DFT results

wurtzite magnesium sulfide (P63mc) was studied in r2SCAN+U, scaled to measurement, where its photoluminescence (PL) emission energy of divalent manganese from r2SCAN with a Hubbard U correction equals 2.37 eV.
Within r2SCAN+U, scaled to measurement, trigonal Mg2ZnCl6 (P-31m) is found to have a photoluminescence (PL) emission energy of divalent manganese from r2SCAN with a Hubbard U correction of 1.88 eV.